Formula, Case, Method, Remark, Result
"aqueous reaction Si(NH2)F2-NHSiH3 + H3PO4 + H3O⁺ (Si–N cleavage, silicon nitride cluster model)", "3 further explicit waters, etchant at 1 mol/L, its parts already together, associative path", ωB97M-V/SMD//B3LYP-D4, this method missed its lab check, "E_el(TS4, H transfer) − E_el(separated reactants) -171.2 kJ/mol; E(adduct INT4) − E(separated reactants) -171.1 kJ/mol; ΔE_elec(separated reactants → TS5, Si–N bond breaking) -107.7 kJ/mol; ΔE_elec of the product complex vs. separated reactants -171.7 kJ/mol"
wet-etch step in which HF in water breaks the Si-N bond of the SiCN cluster model SiF3-N(CH3)2, "3 further explicit waters, etchant at 1 mol/L, associative path", ωB97M-V/SMD//B3LYP-D4, "this method missed its lab check; no saddle was found, so a constrained structure stands in for it", electronic energy ΔE of transition state 4 (Si–N bond rupture) referenced to the free reactants -83.9 kJ/mol